Q: What does r2SCAN give for hexagonal Ba2Cu3O5 (#189)?
A: The max. atomic moment is 0.57 μB, the μ0M is 0.00 T and the magnetic energy difference ΔE = E_other − EFM (lowest-energy other order) is -5 meV per magnetic atom.